Compound; Space group; System; Functional; Local magnetic moment of the topmost Ni atoms [Bohr magnetons]
monoclinic Ir3NiO6; P2/m, #10; (11-1)-oriented surface, top layer O, then 2 O; r2SCAN; 1.53
monoclinic Ni6Ba8N7; C2/c, #15; (11-1)-oriented surface, top layer Ni (out of BaNi), then a half-occupied layer of Ba, Ba (out of BaNi) and N; r2SCAN; 0.08